Computed values

Task: estimate the r²SCAN result for Mn3FeS4 in P-43m, #215.
Answer: calculated density 3.28 g/cm³

Task: estimate the r²SCAN result for Ce3In5 in Cmcm, #63.
Answer: calculated density 7.27 g/cm³

Q: What does r2SCAN+rVV10 give for KAg2SbS4 in I-42m, #121?
A: The calculated density is 4.26 g/cm³.

Task: estimate the r²SCAN result for LaPu2N4 in Cmc21.
Answer: calculated density 10.5 g/cm³

Task: estimate the r²SCAN result for YPtSi3 in P2/m, #10.
Answer: calculated density 6.82 g/cm³

Q: What does r²SCAN give for CaBi2PtO6 in R3 (remark: elastically unstable)?
A: The calculated density is 8.77 g/cm³.

Q: What does r2SCAN+U give for BaSrNbWO6 in F-43m, #216?
A: The calculated density is 7.32 g/cm³.

Task: estimate the r²SCAN result for elpasolite Rb2KBiF6.
Answer: calculated density 4.15 g/cm³

Q: What does r2SCAN+U give for Pb3V4O3F19 in Cc, #9?
A: The calculated density is 5.08 g/cm³.

Q: What does r²SCAN give for ScRh3O6 in Cmmm, #65?
A: The calculated density is 6.75 g/cm³.

Task: estimate the r²SCAN result for YSc2Rh in Cmcm, #63 (remark: elastically unstable).
Answer: calculated density 5.04 g/cm³

Q: What does r²SCAN give for BaNi6As2 in P4/mmm, #123?
A: The calculated density is 7.46 g/cm³.

Task: estimate the r2SCAN+rVV10 result for V(SH)S in P21/m (remark: elastically unstable).
Answer: calculated density 2.88 g/cm³

Q: What does r²SCAN give for LiEr2(SO4)2F3 in Pbcn, #60?
A: The calculated density is 5.26 g/cm³.

Q: What does r2SCAN+rVV10 give for C6H6CuN5 in Pmmn, #59 (remark: elastically unstable)?
A: The calculated density is 1.70 g/cm³.

Q: What does r2SCAN+U give for Sr2FeReO6 in C2/m?
A: The calculated density is 6.85 g/cm³.

Q: What does r²SCAN give for Bi2Si2O7 in C2/m, #12 (remark: elastically unstable)?
A: The calculated density is 6.38 g/cm³.

Task: estimate the r²SCAN result for BaAg2GeS4 in I-42m, #121.
Answer: calculated density 4.85 g/cm³
Experimentally, it has a density of 4.898 g/cm³ (tetragonal, calculated from X-ray cell).

Q: What does r²SCAN give for LaY4 in R-3m, #166?
A: The calculated density is 4.79 g/cm³.

Q: What does r2SCAN+U give for Sr5Co2F16 in Ccce, #68?
A: The calculated density is 4.20 g/cm³.

Task: estimate the r²SCAN result for MgAlO(AsO4) in C2/c, #15.
Answer: calculated density 3.82 g/cm³

Q: What does r²SCAN give for Ba6Sr2Ag in P-6m2?
A: The calculated density is 3.46 g/cm³.

Q: What does r²SCAN give for W3Fe3N in Fd-3m, #227?
A: The calculated density is 14.1 g/cm³.

Q: What does r²SCAN give for Ti3N2 in P-3m1?
A: The calculated density is 5.06 g/cm³.

Q: What does r²SCAN give for Ti4Ni3Ir in R-3m, #166?
A: The calculated density is 8.43 g/cm³.

Q: What does r²SCAN give for LaPdCuGa2 in P4/nmm, #129?
A: The calculated density is 7.81 g/cm³.

Task: estimate the r2SCAN+U result for CuMnO3F in Imma, #74.
Answer: calculated density 5.38 g/cm³

Task: estimate the r²SCAN result for Ca4MgRh in C2/c, #15 (remark: elastically unstable).
Answer: calculated density 2.53 g/cm³

Task: estimate the r²SCAN result for LaBN in Cmcm.
Answer: calculated density 6.33 g/cm³

Task: estimate the r²SCAN result for La2Ni3PdSb4 in P-4m2, #115.
Answer: calculated density 8.33 g/cm³

Q: What does r²SCAN give for hcp Sn in P6_3/mmc, #194?
A: The calculated density is 7.30 g/cm³.
Experimentally, Sn (white tin, I41/amd) has a density of 7.3 g/cm³ (293 K).

Q: What does r²SCAN give for ZnGe2F6 in C2/c, #15?
A: The calculated density is 4.04 g/cm³.